Computed values

When a freestanding (-111)-oriented monoclinic HfO2 (P21/c) thin film with a thickness of 5 cation layers (4 H2O(ads) per side per cell, cell area 44 Å²) is calculated with r2SCAN+rVV10 (remark: this method missed its lab check), the surface energy σ (mean of both faces, relative to the crystal and free H2O at 0 K) is -0.40 J/m2 and the average adsorption energy E_ads per H2O molecule, referenced to the clean slab (negative if favourable) is -1.291 eV.